Computed values

NbS (P-6m2) / rev-vdW-DF2 / density of states within about 0.4 eV of the Fermi level 0.616 states/eV per atom
In4AlSb5 (I-4) / r²SCAN / volume 33.9 Å³/atom
NbTiGeSi3 (C2, No. 5) / HSE / theoretical band gap 0.00 eV
GdYIr3Ga (R3m, No. 160), at 8 GPa / HSE / volume 17.1 Å³/atom